First-principles data

tetragonal ordered In<sub>0.75</sub>Ga<sub>0.25</sub>Te (I422, tetragonal), +3% biaxial strain parallel to (110), zero out-of-plane strain / r²SCAN / strain energy E<sub>s</sub> 10.24 meV/atom / direction-averaged in-plane stress σ<sub>ip</sub> (positive for tension) 1.630 GPa
orthorhombic Zn<sub>3</sub>SeTe<sub>2</sub> (Cmc2<sub>1</sub>, orthorhombic), +4.5% isotropic strain within the (001) plane / Stillinger-Weber (force field) / strain energy E<sub>s</sub> 36.73 meV/atom / direction-averaged in-plane stress σ<sub>ip</sub> (positive for tension) 4.756 GPa